DFT results

When the reaction O-H* + MoO2Cl2 → O-MoO2Cl* + HCl at a full inhibitor layer of (dimethylamino)trimethylsilane (bound by SiMe3(NMe2) + H* → SiC3H9* + C2H7N; 3.1 per nm²) on hydroxylated monoclinic HfO2(-111) slab with a terminal OH density of 2.3 nm⁻² and a bridging OH density of 2.3 nm⁻² (slab cell with a surface area of 1.31 nm²) is calculated with HSE06-D3(BJ)//r2SCAN+rVV10 (remark: not checked against measurements), the reaction energy from the separated reactants to the separated products is 1.32 eV.